compound & space group & case & functional & result \\
\hline
Pd2LaSb2 & No. 67 & calcium substituting for lanthanum (Ca_{La}), substitution level 1/6 & PET-MAD-S 1.6 (machine-learned potential) & ΔE_sub 0.97 eV \\
gallium tantalate(010) surface & No. 60 & t_film = 17.4 Å & r²SCAN+D3(BJ) & theoretical smallest direct gap 3.612 eV \\
potassium tetrafluorobromate(III) & No. 140 & neutral fluorine interstitial (F_{i}), 24-atom cell, chemical potentials of the pure elements & DFT-PBEsol & ΔEf 0.28 eV \\
Heusler Ni2LiGe & - & neutral nickel-on-germanium antisite (Ni_{Ge}), 32-site supercell & MS-B86bl & average DOS within approximately ±0.4 eV of the Fermi level 0.656 states/eV per atom \\